First-principles data

| Crystal | System | Method | Remark | Result |
|---|---|---|---|---|
| (101) surface of α-cristobalite SiO₂ with 4.9 Q³ silanols/nm² | band of the O-H stretch of weakly hydrogen-bonded OH bonded to Si (2 modes per cell) at the reacting site before the step O-H* + HfCl4 → O-HfCl3* + HCl, slab model with a cell area of 1.6 nm² | PBEsol | such values missed their lab check in r2SCAN+rVV10 | intensity-weighted average harmonic wavenumber 3491 cm⁻¹ |
| (2×1) reconstruction of clean Si(001) | gain peak (mostly the symmetric Si-H stretch of SiH2 bonded to two Ge) in the infrared difference spectrum (after less before, reacting groups only, field normal to the surface, 20 cm-1 line width) of the step SiH2(g) → SiH2* (at the two atoms of one dimer (bare Ge and bare Ge)), slab model with a cell area of 2.4 nm² | r2SCAN+rVV10 | the product may have lower forms | harm. freq. 2206 cm⁻¹ |